1. amorphous In-Zn mixed oxide with a molar In-to-Zn ratio of 1:3, hydroxyl's O at interstitial H (charge -1; with two electrons trapped on metals): r2SCAN (remark: such values missed their lab check; a learned potential made the glass; most sites may ionize in a larger cell; most sites include a lasting rearrangement of the glass; most sites are probably less stable than at charge +1) size of the quadrupole coupling C_Q of ¹⁷O (mean over 29 sites) 5.06 MHz, size of the quadrupole coupling C_Q of ¹⁷O (lowest of 29 sites) 1.89 MHz, size of the quadrupole coupling C_Q of ¹⁷O (highest of 29 sites) 7.11 MHz, scatter (1σ) of the size of the quadrupole coupling C_Q of ¹⁷O (over 29 sites) 1.31 MHz, size of the quadrupole coupling C_Q of ¹⁷O (mean over the 3 sites where it's bonded to 2 In and 1 Zn) 4.57 MHz, size of the quadrupole coupling C_Q of ¹⁷O (mean over the 14 sites where it's bonded to 1 In and 2 Zn) 4.86 MHz
2. amorphous In-Zn mixed oxide with a molar In-to-Zn ratio of 1:1, O atom (of those within 4 Å) whose 1s level changes most at interstitial H (charge -1): LAK on r2SCAN geometries (remark: such values missed their lab check; a learned potential made the glass; some sites may ionize in a larger cell; some sites aren't minima in HSE06; some sites include a lasting rearrangement of the glass; most sites probably have a lower form) size of the quadrupole coupling C_Q of ¹⁷O (mean over 29 sites) 3.34 MHz, size of the quadrupole coupling C_Q of ¹⁷O (lowest of 29 sites) 1.38 MHz, size of the quadrupole coupling C_Q of ¹⁷O (highest of 29 sites) 5.65 MHz, scatter (1σ) of the size of the quadrupole coupling C_Q of ¹⁷O (over 29 sites) 1.15 MHz, size of the quadrupole coupling C_Q of ¹⁷O (mean over the 4 sites where it's bonded to 2 In and 1 Zn) 4.67 MHz, size of the quadrupole coupling C_Q of ¹⁷O (mean over the 5 sites where it's bonded to 2 In and 2 Zn) 2.70 MHz
3. amorphous In-Zn mixed oxide with a molar In-to-Zn ratio of 1:2, O atom (of those within 4 Å) whose 1s level changes most at interstitial H (charge -1): LAK on r2SCAN geometries (remark: such values missed their lab check; a learned potential made the glass; some sites may ionize in a larger cell; some sites aren't minima in HSE06; some sites include a lasting rearrangement of the glass; most sites probably have a lower form) size of the quadrupole coupling C_Q of ¹⁷O (mean over 28 sites) 2.84 MHz, size of the quadrupole coupling C_Q of ¹⁷O (lowest of 28 sites) 1.05 MHz, size of the quadrupole coupling C_Q of ¹⁷O (highest of 28 sites) 5.68 MHz, scatter (1σ) of the size of the quadrupole coupling C_Q of ¹⁷O (over 28 sites) 1.23 MHz, size of the quadrupole coupling C_Q of ¹⁷O (mean over the 10 sites where it's bonded to 2 In and 2 Zn) 2.65 MHz, size of the quadrupole coupling C_Q of ¹⁷O (mean over the 3 sites where it's bonded to 3 In) 5.13 MHz
4. amorphous In-Ga-Zn-O (In:Ga:Zn = 10:1:1), hydroxyl's O at an O vacancy holding two H (charge +2): r2SCAN (remark: such values missed their lab check; a learned potential made the glass; some sites include a lasting rearrangement of the glass) size of the quadrupole coupling C_Q of ¹⁷O (mean over 7 sites) 5.71 MHz, size of the quadrupole coupling C_Q of ¹⁷O (lowest of 7 sites) 2.39 MHz, size of the quadrupole coupling C_Q of ¹⁷O (highest of 7 sites) 6.86 MHz, scatter (1σ) of the size of the quadrupole coupling C_Q of ¹⁷O (over 7 sites) 1.58 MHz
5. amorphous In-Ga-Zn-O (In:Ga:Zn = 1:3:6), O atom (of those within 4 Å) whose 1s level changes most at an O vacancy holding one H (charge -1; with two electrons trapped on metals): r2SCAN (remark: such values missed their lab check; a learned potential made the glass; some sites may ionize in a larger cell; some sites aren't minima in HSE06; some sites include a lasting rearrangement of the glass; most sites are probably less stable than at charge +1) size of the quadrupole coupling C_Q of ¹⁷O (mean over the 3 sites where it's bonded to 1 Ga and 3 Zn) 1.78 MHz, size of the quadrupole coupling C_Q of ¹⁷O (mean over the 3 sites where it's bonded to 1 In, 1 Ga and 2 Zn) 2.60 MHz, size of the quadrupole coupling C_Q of ¹⁷O (mean over the 5 sites where it's bonded to 4 Zn) 2.68 MHz
6. amorphous In-Ga-Zn oxide (In:Ga:Zn = 1:2:1), O atom (of those within 4 Å) whose 1s level changes most at an O vacancy holding one H (charge +1): r2SCAN (remark: such values missed their lab check; a learned potential made the glass; some sites include a lasting rearrangement of the glass) size of the quadrupole coupling C_Q of ¹⁷O (mean over 24 sites) 4.55 MHz, size of the quadrupole coupling C_Q of ¹⁷O (lowest of 24 sites) 1.72 MHz, size of the quadrupole coupling C_Q of ¹⁷O (highest of 24 sites) 6.80 MHz, scatter (1σ) of the size of the quadrupole coupling C_Q of ¹⁷O (over 24 sites) 1.62 MHz, size of the quadrupole coupling C_Q of ¹⁷O (mean over the 5 sites where it's bonded to 2 Ga and 1 Zn) 5.44 MHz, size of the quadrupole coupling C_Q of ¹⁷O (mean over the 3 sites where it's bonded to 2 In and 1 Ga) 5.61 MHz
7. amorphous In-Ga-Zn oxide (In:Ga:Zn = 2:1:2), O atom (of those within 4 Å) whose 1s level changes most at an O vacancy (charge 0): r2SCAN (remark: such values missed their lab check; a learned potential made the glass; some sites may ionize in a larger cell; some sites include a lasting rearrangement of the glass) size of the quadrupole coupling C_Q of ¹⁷O (mean over 27 sites) 3.54 MHz, size of the quadrupole coupling C_Q of ¹⁷O (lowest of 27 sites) 0.67 MHz, size of the quadrupole coupling C_Q of ¹⁷O (highest of 27 sites) 5.44 MHz, scatter (1σ) of the size of the quadrupole coupling C_Q of ¹⁷O (over 27 sites) 1.29 MHz, size of the quadrupole coupling C_Q of ¹⁷O (mean over the 5 sites where it's bonded to 2 In, 1 Ga and 1 Zn) 2.38 MHz
8. amorphous In-Zn oxide (In:Zn = 5:1), O atom (of those within 4 Å) whose 1s level changes most at an O vacancy (charge 0): r2SCAN (remark: such values missed their lab check; a learned potential made the glass; most sites may ionize in a larger cell; some sites aren't minima in HSE06; some sites include a lasting rearrangement of the glass) size of the quadrupole coupling C_Q of ¹⁷O (mean over the 8 sites where it's bonded to 3 In and 1 Zn) 2.43 MHz, size of the quadrupole coupling C_Q of ¹⁷O (mean over the 4 sites where it's bonded to 4 In) 2.35 MHz